Sc₂Zn₁₆Ge in R3m was studied in r2SCAN meta-GGA, where its interband ε2 averaged over 800–2500 nm equals 49.